Cs<sub>2</sub>MnO<sub>4</sub>Rb (Imm2) by DFT (r2SCAN) (remark: doubtful) → hole mass (harmonic mean over directions) 5.416 m_e
BaHfN<sub>4</sub>W(1 1 0) slab (P2<sub>1</sub>/m), 7.9 Å film by HSE12 → computed smallest direct gap 3.248 eV
RhGeTe (Pbca) by DFT (r2SCAN) → volume 19.9 Å³/atom
BaO, (10-10)-oriented film, about 8 Å thick, with Ca for the outermost Ba by DFT (PBEsol) → mean distance to the nearest neighbour 2.382 Å, height between the outermost atoms 4.382 Å, distance from a replaced site to the nearest atom of the rest of the film 2.333 Å
MnSe<sub>4</sub>TiV (P1), Mg at the Ti position, 1 in 4 by DFT (PBEsol) → substitution energy 1.04 eV
As<sub>2</sub>AuPdSr(1 0 0) slab (P4/nmm), 6.7 Å film by hybrid DFT (HSE06) (remark: doubtful: it includes the strain energy of another functional's geometry) → surface energy 0.79 J/m2
Cu<sub>11</sub>NiPt<sub>4</sub> (Fmmm), neutral Cu vacancy (site 3 of 5), 32-atom cell, from the pure elements by BEEF-vdW (remark: doubtful: it includes the strain energy of another functional's geometry) → formation energy 0.90 eV
ClCsF(1 1 0) slab (I4/mmm), 6.0 Å film by vdW-DF2 → ionization energy 6.03 eV
BIrNSr(1 0 0) slab (P4/nmm), 16.9 Å film by DFT (r2SCAN) → work function 3.64 eV
FeGa<sub>12</sub>Y<sub>4</sub> (Im-3m) by GAM (remark: doubtful) → density of states within about 0.4 eV of the Fermi level 0.358 states/eV per atom, spin polarisation near the Fermi level -31.24 %
AlPt<sub>8</sub>, (100)-oriented film, about 8 Å thick ({110} on the underlying cubic axes), with Ni for the outermost Pt by DFT (PBEsol) → density of states within about 0.2 eV of the Fermi level 1.380 states/eV per atom, spin polarisation near the Fermi level -52.52 %, largest spin moment on one atom 0.712 μB
Pt<sub>3</sub>V<sub>2</sub>Zn (P4/mmm) by DFT (PBEsol) → formation energy -0.59 eV/atom